{"compound": "monoclinic Li₆TaNbO₈", "space_group": "P2, no. 3", "method": "r2SCAN meta-GGA", "formation energy [eV/atom]": -2.67}
{"compound": "monoclinic As₄S", "space_group": "C2/c, no. 15", "method": "r2SCAN meta-GGA", "formation energy [eV/atom]": 0.03}
{"compound": "monoclinic YAcF₆", "space_group": "P2₁/m, no. 11", "method": "r²SCAN+rVV10", "formation energy [eV/atom]": -4.55}
{"compound": "MnVO4", "space_group": "P21/m", "method": "DFT (PBE)", "formation energy [eV/atom]": -2.04}
{"compound": "monoclinic BeAlH₅", "space_group": "P2₁, no. 4", "method": "HSE06 hybrid DFT", "formation energy [eV/atom]": -0.05}
{"compound": "monoclinic Sr₄PbO₅", "space_group": "P2₁/m, no. 11", "method": "r²SCAN+rVV10", "formation energy [eV/atom]": -2.66}
{"compound": "cubic Mg₃HgSe₄", "space_group": "P-43m, no. 215", "method": "r²SCAN+rVV10", "formation energy [eV/atom]": -1.14}
{"compound": "cubic SrPd₃O₄", "space_group": "Pm-3n, no. 223", "method": "r2SCAN meta-GGA", "formation energy [eV/atom]": -1.31}
{"compound": "orthorhombic Ca₆IrHg₃", "space_group": "Immm, no. 71", "method": "r2SCAN meta-GGA", "formation energy [eV/atom]": -0.46}
{"compound": "KMn2F7", "space_group": "Cmce", "method": "r²SCAN+U", "formation energy [eV/atom]": -2.79}
{"compound": "triclinic Sb(AsF₆)F₂", "space_group": "P1, no. 1", "method": "r²SCAN+D3", "formation energy [eV/atom]": -2.33}
{"compound": "monoclinic NaMnO₂", "space_group": "P2₁/c, no. 14", "method": "r²SCAN+U", "formation energy [eV/atom]": -2.00}